Calculated properties

1. Mg3Zn2HgO6 (No. 5), (100) facet, 14.7 Å film: PBE+U+D3(BJ) specific surface energy 1.3 J/m²
2. galena (lead sulfide), (110) facet, 6.4 Å film: DFT-PBEsol (remark: doubtful: it includes the strain energy of another functional's geometry) specific surface energy 0.7 J/m²
3. Hf2TiC3 (P-3m1), (10-10) surface, 8.3 Å film: PET-OMAD-S (machine-learned potential) specific surface energy 3.8 J/m²
4. Zr (Fm-3m), (001) surface, 11.2 Å film: MS2 (remark: doubtful: it includes the strain energy of another functional's geometry) specific surface energy 1.6 J/m² [measured: Zr (α (hcp), P63/mmc): mean surface energy = 1.9 J/m²]
5. C4Si (R-3m), (10-11) surface, 7.1 Å film: non-SCC DFTB+LJ (tight binding) specific surface energy 1.6 J/m²
6. SbPO4 (P21/m), (010) surface, 14.6 Å film: DFT-r2SCAN (remark: doubtful: it includes the strain energy of another functional's geometry) specific surface energy 0.1 J/m²
7. B1 yttrium arsenide, (001) facet, 14.6 Å film: MACE-MPA-0 (machine-learned potential) specific surface energy 0.7 J/m²
8. iron palladium (FePd) (No. 166), (11-20) facet, 6.7 Å film: DFT-PBE (remark: doubtful: it includes the strain energy of another functional's geometry) specific surface energy 1.8 J/m²
9. sodium lanthanum oxide (NaLaO2) (No. 141), (001) facet, 14.2 Å film: r2SCAN+rVV10 (remark: doubtful: it includes the strain energy of another functional's geometry) specific surface energy 0.6 J/m²
10. BaAu2PbO4 (C2/m), (010) surface, 3.8 Å film: MACE-MPA-0 (machine-learned potential) specific surface energy 0.3 J/m²
11. D022-ordered CrNi3, (100) facet, 3.5 Å film: DFT-PBEsol (remark: not the ground state) specific surface energy 2.9 J/m²
12. HfTiGe2Si2 (F222), (110) surface, 4.4 Å film: DFT-PBE specific surface energy 1.2 J/m²